DFT results

Crystal; Symmetry; System; Method; Remark; Result
PdCuSn6; R-3; -; r²SCAN+rVV10; doubtful: it includes the strain energy of another functional's geometry; ΔEf -0.01 eV/atom
ZnSbAs; P3m1, No. 156; (0001) biaxial strain, ε = -3%; LAK; -; computed energy band gap 0.00 eV
PbHg5Se6; C2/m, No. 12; -; GGA-PBEsol; -; "Hill-averaged shear modulus GH 21.60 GPa; VRH-averaged elastic modulus E 58.33 GPa; Voigt-Reuss-Hill Poisson ratio ν_VRH 0.350; isotropic aggregate VP 3.084 km s⁻¹; transverse sound velocity vt of the polycrystalline aggregate 1.481 km s⁻¹; θD from elastic constants 172.7 K"
ScGe2SbTe5; P3m1; -2% biaxial strain in the (0001) plane; rev-vdW-DF2; -; "energy difference ΔE with respect to the unstrained lattice 6.335 meV atom⁻¹; half-trace of the in-plane stress tensor (compression negative) -1.755 GPa"
FePdAs; P4/nmm, No. 129; -; r²SCAN+SOC; -; net magnetization 0.93 μB/atom
RbKSnCl6; I-4, No. 82; -; LAK; -; atomic volume 27.8 Å^3/atom
Zr3TiO8; I-42m; +1.6% biaxial strain in the (001) plane, other dimensions held; r²SCAN; -; conduction-band effective mass 2.61 mₑ
C4H20B4Cl2N2O6; P-1, No. 2; +1.6% [010] uniaxial strain; HSE06+D3; -; "computed minimum direct band gap 5.453 eV; hole effective mass (harmonic mean over directions) 5.151 mₑ"